Calculated properties

Q: What does r2SCAN give for La2CuAu in Pmn21?
A: The average atomic basin volume of lanthanum from Bader analysis is 25.3 Å³, the average atomic basin volume of copper from Bader analysis is 23.9 Å³ and the average atomic basin volume of gold from Bader analysis is 31.2 Å³.

Task: estimate the r²SCAN+rVV10 result for BiTeBr in P63mc.
Answer: average atomic basin volume of bismuth from Bader analysis 25.9 Å³, average atomic basin volume of tellurium from Bader analysis 41.9 Å³ and average atomic basin volume of bromine from Bader analysis 37.5 Å³

Q: What does r2SCAN give for Y2PdCu3Ge4 in P-4m2?
A: The average atomic basin volume of yttrium from Bader analysis is 15.8 Å³, the average atomic basin volume of palladium from Bader analysis is 19.5 Å³, the average atomic basin volume of copper from Bader analysis is 14.8 Å³ and the average atomic basin volume of germanium from Bader analysis is 19.0 Å³.

Task: estimate the r2SCAN result for Ru$_{5}$Sc$_{4}$Ta in P4/mmm, No. 123.
Answer: average atomic basin volume of scandium from Bader analysis 10.0 Å³, average atomic basin volume of tantalum from Bader analysis 13.2 Å³ and average atomic basin volume of ruthenium from Bader analysis 21.7 Å³

Q: What does r²SCAN+rVV10 give for C38H22Br2N2O6Zn in P-1?
A: The average atomic basin volume of nitrogen from Bader analysis is 12.7 Å³, the average atomic basin volume of hydrogen from Bader analysis is 6.3 Å³, the average atomic basin volume of zinc from Bader analysis is 8.8 Å³, the average atomic basin volume of carbon from Bader analysis is 10.2 Å³, the average atomic basin volume of oxygen from Bader analysis is 15.9 Å³ and the average atomic basin volume of bromine from Bader analysis is 37.8 Å³.

Q: What does r2SCAN give for RhVO$_{4}$ (rhodium vanadate) in I4$_{1}$md, No. 109?
A: The average atomic basin volume of rhodium from Bader analysis is 11.1 Å³, the average atomic basin volume of vanadium from Bader analysis is 6.4 Å³ and the average atomic basin volume of oxygen from Bader analysis is 10.8 Å³.

Q: What does r2SCAN give for BCaCoN in P4/nmm, No. 129?
A: The average atomic basin volume of calcium from Bader analysis is 11.5 Å³, the average atomic basin volume of cobalt from Bader analysis is 12.6 Å³, the average atomic basin volume of boron from Bader analysis is 6.9 Å³ and the average atomic basin volume of nitrogen from Bader analysis is 16.1 Å³.

Q: What does r²SCAN+rVV10 give for C$_{11}$H$_{9}$ClCuN$_{9}$ in P2$_{1}$/m, No. 11?
A: The average atomic basin volume of copper from Bader analysis is 11.0 Å³, the average atomic basin volume of carbon from Bader analysis is 8.5 Å³, the average atomic basin volume of nitrogen from Bader analysis is 13.1 Å³, the average atomic basin volume of hydrogen from Bader analysis is 6.3 Å³ and the average atomic basin volume of chlorine from Bader analysis is 28.6 Å³.

Q: What does r2SCAN give for Ba$_{2}$Ga$_{5}$Pd in Cmcm, No. 63?
A: The average atomic basin volume of barium from Bader analysis is 25.9 Å³, the average atomic basin volume of palladium from Bader analysis is 27.9 Å³ and the average atomic basin volume of gallium from Bader analysis is 22.1 Å³.

Q: What does r2SCAN give for Co$_{6}$VW in P$\bar{6}$m2, No. 187?
A: The average atomic basin volume of vanadium from Bader analysis is 9.0 Å³, the average atomic basin volume of tungsten from Bader analysis is 13.2 Å³ and the average atomic basin volume of cobalt from Bader analysis is 11.0 Å³.

Q: What does r2SCAN give for GdO$_{2}$Rb in R$\bar{3}$m, No. 166?
A: The average atomic basin volume of rubidium from Bader analysis is 23.5 Å³, the average atomic basin volume of gadolinium from Bader analysis is 15.1 Å³ and the average atomic basin volume of oxygen from Bader analysis is 16.1 Å³.

Q: What does r2SCAN give for O$_{6}$PdSr$_{2}$Y in Fm$\bar{3}$m, No. 225?
A: The average atomic basin volume of strontium from Bader analysis is 17.4 Å³, the average atomic basin volume of yttrium from Bader analysis is 11.2 Å³, the average atomic basin volume of palladium from Bader analysis is 9.8 Å³ and the average atomic basin volume of oxygen from Bader analysis is 13.8 Å³.